Calculated properties

When P hopping along O-Si⁴⁺-O in amorphous SiO2, model A (around 144: Si-O-Si 174° and 131°) is calculated with PET-MAD (a learned potential), the formation energy (reference: atom in c-Si) is 4.79 eV and the reaction energy of the hop is -0.859 eV.

When carbon migrating across the O–Si(IV)–O unit around site 126 (162° and 131° Si–O–Si bridges) in SiO2 glass with a single oxygen vacancy and an applied strain of +1.0% is calculated with HSE06 (CP2K, on relaxed structures, arrangements: 3), the formation energy (reference: atom in c-Si) is 3.67 eV and the reaction energy of the hop is -0.904 eV.

When Pb hopping along Si³⁺-O-Si³⁺ at a Si(110)/SiO2 interface, model A (across 17: Si-O-Si 143°) at -0.1% strain is calculated with PET-MAD (a learned potential), the formation energy (reference: atom in c-Si) is 2.25 eV and the reaction energy of the hop is -0.936 eV.

When Si hopping along Si¹⁺-Si¹⁺-O at a Si(111)/SiO2 interface, model A (entry 16: Si-Si 2.30 Å, Si-O-Si 135°) is calculated with HSE06 (VASP, on relaxed structures), the formation energy (reference: atom in c-Si) is 3.35 eV and the Em is 0.882 eV.